* orthorhombic perovskite CaVO3, vanadium-site sodium (Na(V)), site fraction 1/8: PET-MAD-S 1.6 (machine-learned potential) energy of substitution 2.69 eV
* Ti4FeNi, (110) film, about 8 Å thick, with Co for the outermost Fe: GGA-PBEsol electronic density of states near the Fermi level (within about 0.2 eV) 1.173 states/eV per atom
* Ga4SnSb2Te (I-42m, No. 121), tellurium-site iodine (I(Te)), site fraction 1/4: PET-MAD-S 1.6 (machine-learned potential) energy of substitution 0.75 eV
* Ti2PtNiAl2 intermetallic (P-6m2, No. 187), neutral antisite titanium on the platinum sublattice (Ti(Pt)), 36-atom supercell, elemental reference states: r2SCAN+SOC (remark: doubtful) E_form 2.22 eV
* La4CoBi2 intermetallic (I4/mmm, No. 139), (100) surface plane, 7.4 Å slab: GGA-PBEsol work function Φ 3.05 eV
* hafnium tantalum niobium carbide (HfTa2NbC4) (Pmm2, No. 25), neutral vacancy on the tantalum sublattice (V(Ta)) (site 1 of 2), 32-atom supercell, elemental reference states: r2SCAN+SOC (remark: doubtful: it includes the strain energy of another functional's geometry) E_form 4.93 eV
* Mg2CuAl intermetallic (P4mm, No. 99), (110) surface plane, 6.4 Å slab: OFR2 (remark: doubtful) electronic density of states near the Fermi level (within about 0.2 eV) 0.453 states/eV per atom
* calcium nickel antimonide (CaNiSb2) (P4/nmm, No. 129), neutral vacancy on the antimony sublattice (V(Sb)) (4-fold site), supercell of 32 atoms: DFT-LDA electronic density of states near the Fermi level (within about 0.4 eV) 0.622 states/eV per atom